Computed values

compound & theory & remark & Pd_Al defect formation energy with chemical potentials from solid Pd and solid Al [eV] & ΔE_seg (this site minus the equivalent site at 4.3 Å depth) [eV] \\
\hline
Pd in place of one Al atom in the top plane of the Al/Rh-terminated RhAl(110) surface & BEEF-vdW on rescaled rev-vdW-DF2 geometries & the same calculation in rev-vdW-DF2 missed its lab check on pure metals & 1.70 & -0.73 \\